Calculated properties

HSE06 hybrid DFT gives a neutral Cl-site vacancy (V_{Cl}) (next to 3 Cd) in a sheet of Cd2MgCl6 (27-atom supercell, elemental reference states) a ΔEf of 3.46 eV. DFT (PBEsol) gives a neutral Ni-site vacancy (V_{Ni}) in NiHfP (space group Pnma) (24-atom supercell, elemental reference states) a ΔEf of 1.19 eV. DFT (PBEsol) predicts that a neutral interstitial O atom (O_{i}) in Au3Pd (space group Pmm2) (Au-rich environment, 32 atoms per supercell) has a ΔEf of 1.62 eV. MS-B86bl predicts that a neutral Mo-site vacancy (V_{Mo}) in Ni3Co3IrMo (space group P-4m2) (32-atom supercell, elemental reference states) (remark: doubtful: it includes the strain energy of another functional's geometry) has a ΔEf of 1.69 eV. SCAN+rVV10 predicts that a neutral Te-site vacancy (V_{Te}) (site 4 of 6) in BiSc2SbTe6 (space group Cm) (30-atom supercell, elemental reference states) (remark: doubtful: it includes the strain energy of another functional's geometry) has a ΔEf of 2.57 eV. r2SCAN meta-GGA gives a neutral Mg-site vacancy (V_{Mg}) in Cu3IrMg4 (space group P4/mmm) (32-atom supercell, elemental reference states) a ΔEf of 1.93 eV. revTPSS gives a neutral Ti-on-Ir antisite (Ti_{Ir}) in IrTiSi (space group Pnma) (24-atom supercell, elemental reference states) (remark: doubtful: it includes the strain energy of another functional's geometry) a ΔEf of 1.43 eV. HSE06 hybrid DFT predicts that a neutral O-site vacancy (V_{O}) (4-fold site) in NiBaSe2O8 (space group R-3) (36-atom supercell, elemental reference states) has a ΔEf of 1.47 eV. MACE-MPA-0 (machine-learned potential) predicts that a neutral Pt-on-Ga antisite in Pt2NiGa (space group P4/mmm) (32-atom cell, from the pure elements) has a ΔEf of 1.77 eV. PET-OMat-S (machine-learned potential) predicts that a neutral Si vacancy (site 3 of 3) in Co2Ni2Si3Ge5 (space group Cm) (36-atom cell, from the pure elements) has a ΔEf of 1.35 eV. HSE06 hybrid DFT gives a neutral Rh-site vacancy (V_{Rh}) (site 5 of 5) in Rh5W (space group Amm2) (W-rich environment, 36 atoms per supercell) (remark: doubtful: it includes the strain energy of another functional's geometry) a ΔEf of 2.21 eV. r²SCAN+D3(BJ) gives a neutral Se-site vacancy (V_{Se}) (next to 1 Sn, 1 Ti and 1 Zr) in SnTi2ZrSe8 (space group C2/m) (36-atom supercell, elemental reference states) a ΔEf of 1.31 eV. DFT (PBEsol) gives a neutral As-on-Pt antisite (next to 1 As) in Ba2Pt8As (space group Cm) (33-atom cell, from the pure elements) a ΔEf of -0.25 eV. r²SCAN+D3(BJ) predicts that a neutral H interstitial (H_{i}) in TaTe2H (space group R3m) (28-atom supercell, elemental reference states) has a ΔEf of 1.97 eV. optB88-vdW predicts that a neutral Mo vacancy in MoPtNi2 (space group I4/mmm) (32-atom cell, from the pure elements) (remark: doubtful: it includes the strain energy of another functional's geometry) has a ΔEf of 0.74 eV. optPBE-vdW predicts that a neutral Ni vacancy (site 3 of 3) in Fe2Pt3Ni3 (space group Pmmm) (32-atom cell, from the pure elements) (remark: doubtful: it includes the strain energy of another functional's geometry) has a ΔEf of 1.17 eV. r²SCAN+D4 predicts that a neutral Se-on-Si antisite (Se_{Si}) in ThSiSe (space group I4/mmm) (30-atom supercell, elemental reference states) (remark: doubtful) has a ΔEf of -1.76 eV. r2SCAN meta-GGA gives a neutral B interstitial in AgZn5 (space group P-62m) (36-atom cell, Zn-rich) (remark: doubtful) a ΔEf of 2.87 eV. r²SCAN+D3(BJ)-ATM+SOC gives a neutral Pt-site vacancy (V_{Pt}) in Al3PtY4 (space group Pmm2) (32-atom supercell, elemental reference states) (remark: doubtful: it includes the strain energy of another functional's geometry) a ΔEf of 3.50 eV. r2SCAN meta-GGA predicts that a neutral Pd-site vacancy (V_{Pd}) (site 1 of 3) in Pd3PtFe4 (space group Cmmm) (32-atom supercell, elemental reference states) has a ΔEf of 2.12 eV. r²SCAN-L gives a neutral Nb-site vacancy (V_{Nb}) in NbZr2CN2 (space group I4/mmm) (30-atom supercell, elemental reference states) (remark: doubtful: it includes the strain energy of another functional's geometry) a ΔEf of 2.83 eV. HSE06 hybrid DFT predicts that a neutral In-site vacancy (V_{In}) in BiInTi6 (space group Pm-3) (32-atom supercell, elemental reference states) (remark: doubtful: it includes the strain energy of another functional's geometry) has a ΔEf of 4.00 eV. MACE-MPA-0 (machine-learned potential) gives a neutral Y-site vacancy (V_{Y}) in Ni5YB2 (space group Immm) (32-atom supercell, elemental reference states) a ΔEf of 4.59 eV. DFT (PBEsol) gives a neutral In-site vacancy (V_{In}) in In2ZnTi9 (space group P4/mmm) (24-atom supercell, elemental reference states) a ΔEf of 3.58 eV.